Calculated properties

MS1 run on Fe1 Ge3 Mn4 in P-31m, No. 162, neutral missing Ge atom, 32-site supercell finished: D(E) averaged from about 0.4 eV below to about 0.4 eV above EF = 0.470 states/eV per atom, spin polarization around the Fermi energy = -27.62 %, total magnetic moment per cell = 60.4 Bohr magnetons, largest atomic spin magnetic moment = 3.723 Bohr magnetons
HSE06 run on Hf6CoSe2 in P31m finished: D(E) averaged from about 0.4 eV below to about 0.4 eV above EF = 0.436 states/eV per atom
HISS run on CuAu-type NbIr, Rh substituting for Nb, 6.25% Rh substitution finished: D(E) averaged from about 0.4 eV below to about 0.4 eV above EF = 0.486 states/eV per atom
BLYP run on CuAsSe in Pnma, Si substituting for As, 1 in 8 finished: D(E) averaged from about 0.4 eV below to about 0.4 eV above EF = 0.192 states/eV per atom
vdW-DF3-opt2 run on La2Zn4GaAl3 in C222 finished: D(E) averaged from about 0.4 eV below to about 0.4 eV above EF = 0.311 states/eV per atom
optB88-vdW run on Au6 Ba2 Ga1 Zn1 in R-3m, No. 166 finished: D(E) averaged from about 0.4 eV below to about 0.4 eV above EF = 0.387 states/eV per atom
rVV10 run on NbWSe3Te in P3m1, Br substituting for Te (site 2 of 2), 1 in 6 finished: D(E) averaged from about 0.4 eV below to about 0.4 eV above EF = 0.466 states/eV per atom
r2SCAN run on Ga2 Ir1 Zr1 in Cmcm, No. 63 finished: D(E) averaged from about 0.4 eV below to about 0.4 eV above EF = 0.436 states/eV per atom